Calculated properties

Within rev-vdW-DF2, the point defect O(i) (q = 0) in Mo2SeTe3 (space group P-3m1) (36-atom supercell) is found to have a maximum atomic displacement in the host lattice of 0.125 Å.